First-principles data

| Crystal | Symmetry | Case | Theory | Remark | Result |
|---|---|---|---|---|---|
| MoIr2(001) slab | I41/amd, No. 141 | 17.3 Å film | vdW-DF-cx | - | calculated band gap 0.0 eV |
| Tl2HgBr4(110) slab | C2/m, No. 12 | 8.4 Å film | HSE06 | - | mean distance to the nearest neighbour 2.787 Å; distance between the film's outermost nuclei 6.979 Å; shortest distance between two atoms 2.561 Å |
| MgScZr2C | P4/mmm | Mn substituting for Mg, 1 in 8 | HISS | - | density of states within about 0.4 eV of the Fermi level 0.358 states/eV per atom; spin polarisation near the Fermi level -3.68 %; net spin moment of the cell 3.742 μB; largest spin moment on one atom 4.755 μB |
| BaPbHf2O6 | Amm2, No. 38 | Ga on the Pb site (Ga_{Pb}), 1 in 4 | HSE06 | - | lattice constant a 8.256 Å; lattice constant b 5.847 Å; lattice constant c 5.938 Å; mean distance from the doped site to its nearest neighbour 1.965 Å; change in volume per atom -0.927 % |
| strontium mononitride | C2/m, No. 12 | C on the N site (C_{N}) (6-fold site), 1 in 16 | r²SCAN | - | substitution energy 3.7 eV |
| blue gold (AuIn2) | - | - | HSE06 | doubtful | density of states within about 0.4 eV of the Fermi level 0.270 states/eV per atom |
| Ba2SrTaO6 | C2/m, No. 12 | - | r²SCAN | - | lattice constant a 10.54 Å; lattice constant b 6.089 Å; lattice constant c 6.206 Å; density 6.480 g/cm³; mean distance to the nearest neighbour 2.171 Å; β of the conventional cell 124.7 ° |
| VW2B2 | P4/mbm, No. 127 | Sn on the vanadium site (Sn_{V}), 1 in 6 | optB88-vdW | - | density of states within about 0.4 eV of the Fermi level 0.444 states/eV per atom |
| orthorhombic lanthanum yttrium oxide(001) slab | Pnma, No. 62 | 11.7 Å film | HSE06 | - | ionization energy 5.6 eV |
| lanthanum tantalate(101) slab | I41/a, No. 88 | 9.7 Å film | HSE06 | - | surface energy 0.9 J/m² |
| ordered Mg0.125Zn0.875S0.875Se0.125 | P3m1, No. 156 | Br on the S site (Br_{S}) (site 6 of 7), 1 in 21 | vdW-DF3-opt1 | doubtful: it includes the strain energy of another functional's geometry | substitution energy 1.8 eV |
| Sr2Zn3InGe4 | P-4m2, No. 115 | Si on the Ge site (Si_{Ge}) (site 3 of 3), 12.5% Si | PBEsol | doubtful: the k-mesh, or the interpolation on it, may be too coarse | density of states within about 0.4 eV of the Fermi level 0.184 states/eV per atom |
| Ca3Ir2B | C2/c, No. 15 | - | r²SCAN+D3(BJ)-ATM | - | density of states within about 0.4 eV of the Fermi level 0.434 states/eV per atom |
| ordered Ba0.8Sr0.2Au | P4/mmm, No. 123 | Cd on the Au site (Cd_{Au}) (site 1 of 3), 10% Cd | PBEsol | - | density of states within about 0.4 eV of the Fermi level 0.726 states/eV per atom |
| Mn2Pd4InSn | R-3m, No. 166 | neutral In monovacancy (V_{In}), 32-atom cell, from the pure elements | SevenNet-0 (machine-learned potential) | - | formation energy 1.7 eV |
| Y4GeBi2Te | P2/m, No. 10 | - | r²SCAN+D3(BJ)-ATM+SOC | - | density of states within about 0.4 eV of the Fermi level 0.195 states/eV per atom |
| ordered Mg0.2Zn0.8S0.8Se0.2 | Imm2, No. 44 | - | r²SCAN+SOC | - | calculated band gap 2.4 eV |
| ordered Mg0.5Cd0.5Te | R3m, No. 160 | In on the Mg site (In_{Mg}) (site 1 of 2), 1 in 8 | HSE06 | - | calculated widest gap near the Fermi level 1.231 eV; calculated gap between filled and empty levels 0.000 eV |
| lutetium oxyselenide | P63/mmc, No. 194 | neutral Se monovacancy (V_{Se}), 30-atom cell, from the pure elements | r²SCAN | - | formation energy 4.7 eV |
| Zr6CoSn2 | P-62m, No. 189 | Na on the Zr site (Na_{Zr}) (13-fold site), 1 in 18 | HSE06 | - | density of states within about 0.4 eV of the Fermi level 0.688 states/eV per atom |
| RbLiRhF6 | P312 | - | SevenNet-0+D3(BJ) (machine-learned potential) | - | volume 16 Å³ per atom |
| Y2Fe2In | P2/m | - | r²SCAN | - | density of states within about 0.4 eV of the Fermi level 0.812 states/eV per atom |
| ordered MgAs1.75P0.25 | P1, No. 1 | - | PBEsol | - | formation energy -0.2 eV per atom |
| Ce2N2Se(10-11) slab | P-3m1, No. 164 | 15.1 Å film | PET-OMat-S (machine-learned potential) | - | surface energy 1.1 J/m² |